Calculated properties

r2SCAN+rVV10 predicts that the etch step (*O)SiF3 + MeOH(g) → *OH + SiF3(OCH3)(g) (MeOH breaking the last Si-O back bond; once the site has reacted with 1 HF) on α-quartz SiO2(0001) with a geminal silanol density of 9.7 nm⁻² (lateral cell size: 1.44 nm²) has an E_HOMO − E_vac of the slab (after the step, any gaseous product desorbed) of -7.61 eV, a position of the slab's lowest empty electronic level after the step and loss of any gaseous product (vacuum level set to zero) of -1.39 eV and a dipole moment change Δμ_z per cell (z pointing out of the surface, after minus before the step, any volatile product removed) of 0.47 e Å.
r2SCAN+rVV10 gives the etch step (*Ge)2GeF2 + HF(g) → (*Ge)GeF3 + *GeH (HF breaking the Ge-Ge back bond; once the site has reacted with 1 F2) on Ge(111), with one F on each top Ge atom (1.25 nm² cell) (remark: an adsorbed atom starts beneath the surface; its k-points omit Γ, so the gap may be too wide) a HOMO level of the slab before the etch step (E_vac = 0) of -7.59 eV and an E_LUMO − E_vac of the slab before reaction of -6.09 eV.
r2SCAN+rVV10 gives the reaction SnCl2(g) + H* → SnHCl2* (insertion in a surface bond) at a surface Si atom on H-terminated Si(110) (computational cell spanning 1.25 nm^2) (remark: its k-points omit Γ, so the gap may be too wide) an E_HOMO (slab, vs. vacuum, before reaction) of -5.30 eV and a vacuum-referenced LUMO level of the slab prior to the reaction of -3.23 eV.
r2SCAN+rVV10 gives a full inhibitor layer of iodoethane (bound by EtI → C2H5* + I*) on OH-terminated amorphous HfO2 (6.7 OH nm⁻²) (1.7 molecules per nm² in a 1.19 nm² surface cell) (remark: one patch of a glass that a learned potential made) an absolute energy of the slab's highest occupied level (vs. vacuum) of -6.00 eV and an energy of the slab's lowest empty electronic level with the vacuum level at zero of -2.25 eV.
r2SCAN+rVV10 predicts that the etch step (*Ge)2(*GeH)Si(OH) + HBr(g) → (*Ge)2(*GeH)SiBr + H2O(g) (HBr replacing OH) on OH/H-terminated Si0.5Ge0.5(100) (OH on Si and H on Ge in each dimer, alternating sides of the row) (1.22 nm² slab cell, reaction at the Si with starting bonds of 1.66 Å to O and 2.39, 2.39 and 2.46 Å to Ge, of which the 1.66 Å one is cleaved) (remark: its k-points omit Γ, so the gap may be too wide; one random arrangement of the alloy) has a HOMO level of the slab before the etch step (E_vac = 0) of -4.73 eV, an E_LUMO − E_vac of the slab before reaction of -3.24 eV and an E_HOMO − E_vac of the slab (after the step, any gaseous product desorbed) of -4.91 eV.
r2SCAN+rVV10 predicts that the etch step (*C)3SiH + H(g) → (*C)2SiH2 + *C• (H• breaking the Si-C back bond, from the Si side) on H/4H-SiC(0001) at a coverage of one H on every surface Si site (lateral cell size: 0.98 nm²) (remark: on the hexagonally stacked one of this polytype's two terraces) has a HOMO level of the slab before the etch step (E_vac = 0) of -6.14 eV, an E_LUMO − E_vac of the slab before reaction of -3.29 eV and a change in outward dipole moment per cell from the initial surface to the transition state of 0.01 e Å.
HSE06//r2SCAN+rVV10 predicts that ML-MoS2 with a substitutional O density of 11.5 nm⁻² on S sites (in-plane supercell area: 1.40 nm2) has an E_HOMO of the slab (vs. vacuum level) of -6.85 eV and a lowest empty electronic level of the slab, measured from vacuum of -6.25 eV.
r2SCAN+rVV10 gives a (0001)-oriented β-Si3N4 surface exposing 6.0 Si-H sites/nm² and 6.0 NH sites/nm² (1.50 nm² periodic slab model) an absolute energy of the slab's highest occupied level (vs. vacuum) of -5.17 eV and an energy of the slab's lowest empty electronic level with the vacuum level at zero of -0.59 eV.
r2SCAN+rVV10 predicts that clean anatase TiO2 (101) slab (in-plane supercell area: 1.16 nm2) has an E_HOMO of the slab (vs. vacuum level) of -7.74 eV and a lowest empty electronic level of the slab, measured from vacuum of -5.00 eV.